Calculated properties

crystal; method; remark; ΔE of reaction with adsorbates at infinite separation [eV]
the reaction cyclo[C(C(C)(CH2))CH(O)CC(C)CHCH]* → CH2C(C)CCHCHC(C)CCHO* on Ru(0001); RPBE//rev-vdW-DF2; not checked against measurements; -0.74
bimolecular surface reaction of AlH₃Cl and MoOCl₃ adsorbates to MoHOCl₃ and AlH₂Cl adsorbates on the (110) face of molybdenum; rev-vdW-DF2; "this method puts whole depositions too far uphill; a bond is so stretched that an adsorbate may be little more than its pieces"; 0.02